Within r²SCAN+rVV10, monoclinic ScNbO$_4$ (110) on a cubic Xe (110) substrate is found to have a work of separation W$_{sep}$ of 0.130 J/m^2, a shortest interfacial contact distance of 3.47 Å and an interfacial dipole of 0.250 eV.

Within r²SCAN+rVV10, hexagonal Tm (10$\bar{1}$1) on a hexagonal Ru (10$\bar{1}$1) substrate, lattice match 3 is found to have a work of separation W$_{sep}$ of 4.44 J/m^2, a shortest interfacial contact distance of 2.47 Å and a junction contact potential of -1.63 eV.

Within r²SCAN+rVV10, D0a TaNi$_3$ (010) on a cubic HfO$_2$ (111) substrate (remark: this method failed a lab check: work of separation) is found to have a work of separation W$_{sep}$ of 2.11 J/m^2.

Within dielectric-dependent PBE0, a 4H-SiC channel with an a-Ta$_{0.9}$La$_{0.1}$O$_{2.4}$ dielectric (remark: a learned potential made the glass) is found to have a calculated insulator bandgap E$_g$ of 5.57 eV.

Within r²SCAN+rVV10 with HSE06 band edges, the orthorhombic Co$_2$Si (001)/orthorhombic Sr$_2$SnS$_4$ (010) interface (remark: this method failed a lab check: a barrier's change between two metals on one substrate) is found to have a Schottky barrier Φ$_n$ of 1.95 eV and a Schottky barrier Φ$_p$ of 1.64 eV.

rock-salt MgO (100) covered by stannite Cu$_2$CdGeTe$_4$ (001) was studied in r²SCAN+rVV10 with HSE06 band edges, where its ΔE$_v$ (Cu$_2$CdGeTe$_4$ relative to MgO) equals 2.04 eV and its ΔE$_c$ (Cu$_2$CdGeTe$_4$ relative to MgO) equals -4.13 eV.

the cubic FeCo (110)/tetragonal SrTiN$_2$ (001) interface was studied in r²SCAN+rVV10 with HSE06 band edges (remark: this method failed a lab check: a barrier's change between two metals on one substrate), where its Schottky barrier Φ$_n$ equals 0.482 eV and its Schottky barrier Φ$_p$ equals 1.43 eV.

Within r²SCAN+rVV10 with HSE06 band edges, Fm-3m HfO2(111) on Pnnm FeAs2(001) is found to have a ΔE$_v$ (HfO$_2$ relative to FeAs$_2$) of -2.94 eV and a ΔE$_c$ (HfO$_2$ relative to FeAs$_2$) of 1.17 eV.

Within r²SCAN+rVV10, hexagonal V$_2$AlC (0001) on a cubic BP (110) substrate is found to have a shortest interfacial contact distance of 2.14 Å and an interfacial dipole of -0.479 eV.

monolayer WS2 on Cu3Au(111) was studied in r²SCAN+rVV10, where its ideal work of separation (unrelaxed) equals 0.817 J/m^2, its interlayer spacing at the contact equals 2.44 Å, its work function Φ of the contact equals 4.74 eV and its vacuum level shift on adding the 2D layer equals -0.234 eV.

Within r2SCAN, hexagonal Hf$_5$Ge$_3$(10$\bar{1}$2) surface (P6$_3$/mcm) is found to have a vacuum work function of 3.96 eV.

Within r²SCAN+rVV10, HfSe3 on SnSe2 is found to have a binding energy E$_b$ of 14.4 meV/Å^2, a d$_{int}$ of 3.54 Å and an interfacial dipole of -0.0868 eV.

Within r²SCAN+rVV10 with HSE06 band edges, the monoclinic CuAl (11$\bar{2}$)/tetragonal CaO$_2$ (001) interface (remark: this method failed a lab check: a barrier's change between two metals on one substrate) is found to have a Schottky barrier Φ$_n$ of 2.24 eV and a Schottky barrier Φ$_p$ of 2.87 eV.

tetragonal CuGaSe$_2$ (103) covered by orthorhombic Sr$_2$Sn (100) was studied in r²SCAN+rVV10 with HSE06 band edges, where its ΔE$_v$ (Sr$_2$Sn relative to CuGaSe$_2$) equals 0.493 eV and its ΔE$_c$ (Sr$_2$Sn relative to CuGaSe$_2$) equals -0.343 eV.

Within r²SCAN+rVV10 with HSE06 band edges, cubic BaSnO$_3$ (110) covered by rhombohedral MgTiO$_3$ (10$\bar{1}$4) is found to have a ΔE$_v$ (MgTiO$_3$ relative to BaSnO$_3$) of -0.178 eV and a ΔE$_c$ (MgTiO$_3$ relative to BaSnO$_3$) of 2.50 eV.

P63/mmc BaNiO3(10-10) on P63/mmc MoSe2(0001) was studied in r²SCAN+rVV10 with HSE06 band edges, where its ΔE$_v$ (BaNiO$_3$ relative to MoSe$_2$) equals -0.550 eV and its ΔE$_c$ (BaNiO$_3$ relative to MoSe$_2$) equals 1.25 eV.

the As impurity in Cu at T = 850 K was studied in r2SCAN, where its grain-boundary segregation free energy ΔG$_{seg}$ equals -0.585 eV, its minimum segregation energy equals -0.862 eV and its volume change per solute atom equals 5.12 Å3.

bcc Na (110) on a tetragonal TiAl (110) substrate, lattice match 4 was studied in r²SCAN+rVV10, where its work of separation W$_{sep}$ equals 0.998 J/m^2, its shortest interfacial contact distance equals 2.96 Å and its junction contact potential equals -1.19 eV.

Mo (110) bonded to Al$_2$O$_3$ (100) (β-gallia type) was studied in r²SCAN+rVV10 (remark: this method failed a lab check: a work of adhesion's change between two substrates), where its work of separation W$_{sep}$ equals 0.920 J/m^2, its W$_{adh}$ (upper limit 2 × metal surface energy) equals 0.922 J/m^2 and its contact angle θ equals 137 degrees.

Within r²SCAN+rVV10, monoclinic LuNbO$_4$ (010) on a CdSb-type ZnAs (100) substrate is found to have a work of separation W$_{sep}$ of 0.618 J/m^2, a shortest interfacial contact distance of 2.14 Å and an interfacial dipole of -0.545 eV.

Within r²SCAN+rVV10, cubic ScPt$_3$ (100) on a rock-salt KF (100) substrate is found to have a shortest interfacial contact distance of 2.04 Å and an interfacial dipole of 3.39 eV.

triclinic Ca$_2$V$_2$O$_7$ (101) covered by HfO$_2$ (010) (Pbca) was studied in r²SCAN+rVV10 with HSE06 band edges, where its ΔE$_v$ (HfO$_2$ relative to Ca$_2$V$_2$O$_7$) equals -1.05 eV and its ΔE$_c$ (HfO$_2$ relative to Ca$_2$V$_2$O$_7$) equals 0.448 eV.

the cubic TiIr$_3$ (110)/orthorhombic Au$_2$O$_3$ (010) interface was studied in r²SCAN+rVV10 with HSE06 band edges (remark: this method failed a lab check: a barrier's change between two metals on one substrate), where its Schottky barrier Φ$_n$ equals 1.31 eV and its Schottky barrier Φ$_p$ equals 1.19 eV.

Within r²SCAN+rVV10, cubic Sc$_3$InN (111) on a trigonal ZrS$_2$ (0001) substrate (remark: this method failed a lab check: work of separation) is found to have a work of separation W$_{sep}$ of 1.87 J/m^2.